Simulation summary

Crystal; Symmetry; Case; Functional; Remark; Result
MgCu2F12; P-4m2, No. 115; at 0.5 gigapascals; rev-vdW-DF2; -; theoretical smallest direct gap 0.307 eV
Co2Fe3Ni2; R3m, No. 160; -; SevenNet-l3i5 (machine-learned potential); -; bulk modulus 269 GPa
Co2PtNi; Pmma, No. 51; -; EAM (force field); -; "shear modulus (Hill average) 57.29 GPa; Young's modulus (Hill average) 156.2 GPa; Poisson's ratio (Hill average) 0.363; longitudinal speed of sound in a polycrystal 4.516 km/s; transverse speed of sound in a polycrystal 2.092 km/s; elastic Debye temperature 308.3 K"
NiAg; Pmma; -; MACE-MPA-0 (machine-learned potential); -; volume 14.5 Å³ per atom
Ca4MgTe5; R-3m, No. 166; -; HSE06; -; theoretical smallest direct gap 3.194 eV
Cs2YScSe4; P-3m1, No. 164; -; SevenNet-l3i5 (machine-learned potential); without LO-TO splitting; top optical phonon 237 cm⁻¹
Pb5CdS6; P-3m1; at 2 GPa; r2SCAN; -; volume 24.7 Å³ per atom
Li2Ga2S3Te; C2; -; SevenNet-0 (machine-learned potential); -; "shear modulus (Hill average) 14.75 GPa; Young's modulus (Hill average) 38.81 GPa; Poisson's ratio (Hill average) 0.316; longitudinal speed of sound in a polycrystal 3.980 km/s; transverse speed of sound in a polycrystal 2.065 km/s; elastic Debye temperature 243.3 K"
SrSnO3; Imma, No. 74; +2% (100) biaxial strain, out-of-plane dimension fixed; LMBJ; -; mean electron mass 0.36 electron masses
Sn2Ge5Se7; R-3m, No. 166; -1.5% equibiaxial strain in (0001); MACE-MPA-0 (machine-learned potential); -; volume 23.7 Å³ per atom
Sc3GeN; Pm-3m; at 12 GPa; LDA; -; density of states within about 0.2 eV of the Fermi level 0.495 states/eV per atom
MnCoGe; I4mm, No. 107; -; r2SCAN; doubtful: it relaxed to a cell whose proportions differ from the given one's by over 8%; energy of formation -0.09 eV per atom
ordered PbZnS1.5Te0.5; Amm2, No. 38; at 3 gigapascals; vdW-DF-cx; -; volume 25.9 Å³ per atom
Ti2TaNi; Ama2, No. 40; -; SevenNet-0 (machine-learned potential); without LO-TO splitting; top optical phonon 235 cm⁻¹
PdPt4Ni3; I4/mmm, No. 139; -; MACE-MPA-0 (machine-learned potential); -; "shear modulus (Hill average) 74.51 GPa; Young's modulus (Hill average) 200.4 GPa; elastic constant C11 290.4 GPa; elastic constant C12 191.2 GPa; elastic constant C13 180.3 GPa; elastic constant C33 261.9 GPa"
In2Al5As4Sb3; R3m, No. 160; uniaxial strain ε = +0.75% along [0001]; PBEsol; -; volume 27.1 Å³ per atom